DFT results

Ta5MoN6 [P31m], P substitutional on N (P(N)) (next to 5 Ta), 1 of 18 replaced; DFT (r2SCAN); ΔE_sub 4.2 eV
BaSr2CrF8 [P-1], (110) face, 3.5 Å thick film; hybrid DFT (HSE06); surface energy per unit area 0.3 J/m^2
phosphonium bromide [P4/nmm], freestanding sheet, thickness 1 layer; HISS; electron affinity (EA) 1.6 eV
ordered Zn0.6Cd0.2Hg0.2Se0.2Te0.8 [Pm]; PET-OMat-S (machine-learned potential); isotropic shear modulus μ (Hill approximation) 17.87 GPa; aggregate Young's modulus Y (VRH) 46.61 GPa; highest phonon frequency at q = 0 for the cell used in the calculation 199.1 cm⁻¹; ΔH_mix relative to Cd4HgSeTe4 (R3m) and Zn4HgSeTe4 (R3m) 11.66 meV atom⁻¹; Poisson's ratio (Hill) 0.304; polycrystalline longitudinal elastic wave velocity vl 3.287 km s⁻¹
LuNbO4 [C2/m], (001) surface, 13.5 Å film; HSE12; electron affinity (EA) 3.5 eV
NbOBrI2 [C2/m], Mo substitutional on Nb (Mo(Nb)), 1 of 6 replaced; TASK; total magnetic moment per cell 0.997 μ_B; largest atomic spin magnetic moment 0.994 μ_B
ZrAl2Si [I4/mmm], (100) face, 3.8 Å thick film; MS-PBEl; surface energy per unit area 1.7 J/m^2
CaPtAl [P4/nmm], (100) face, 6.3 Å thick film; AM05; electron work function 2.9 eV
ytterbium disilicate, (110)-cut slab, around 11 Å in thickness; DFT-PBEsol (remark: 4f levels left out); valence band maximum below the vacuum level 6.5 eV
IrRh2In3, (010)-cut slab, t_film ≈ 13 Å, surface ∥ parent {110}_cubic; LDA (VWN); near-Fermi-level density of states (DOS, window half-width ≈ 0.2 eV) 0.529 states/eV per atom
TlHfS2F [P21/m], (100) face, 15.0 Å thick film; hybrid DFT (HSE06); valence band maximum below the vacuum level 6.6 eV
LuCuO2 [R-3m], Zr substitutional on Lu (Zr(Lu)), 1 of 7 replaced; hybrid DFT (HSE06) (remark: doubtful: it includes the strain energy of another functional's geometry); ΔE_sub 1.9 eV
ScAl5N6 [P3m1], neutral N vacancy (V(N)) (site 2 of 6), 48-atom supercell; DD-r2SCANH (remark: doubtful); computed max. energy gap near EF 1.518 eV
Ge5Si [P31m]; SCAN; formation enthalpy 0.0 eV per atom
Sc5PSe4 [I4/m], (100) surface, 12.8 Å film; HSE03; near-Fermi-level density of states (DOS, window half-width ≈ 0.2 eV) 0.474 states/eV per atom
SnW2MoS8 [P-6m2], Cl substituting for S (site 2 of 4), 1 in 24; PET-OMAD-S+D3(BJ) (machine-learned potential); ΔE_sub 1.0 eV